Calculated properties

formula; symmetry; case; theory; remark; result
tetragonal MnGa; I41/amd, no. 141; (001) slab; r²SCAN; -; surface energy 1.25 J/m²
monoclinic Cu2RuO5; P2/m, no. 10; -; r²SCAN; the magnetic order is undecided; "largest atomic moment 0.66 μB; magnetisation 0.06 T; size of the spin polarisation at Fermi level 41 %"
rhombohedral Fe5Pt2; R-3m, no. 166; double counting: fixed, bands: r2scan, kelvin: 600; r²SCAN+DMFT at 600 K with a fixed double counting, paramagnetic; -; "paramagnet's gap by DMFT 0.0 eV; paramagnet's largest lasting local moment along one axis by DMFT 2.50 μB; largest instantaneous local moment along one axis by DMFT 2.74 μB"
monoclinic Ba2WPN5; P21/m, no. 11; -; r²SCAN; -; calculated least direct gap 2.60 eV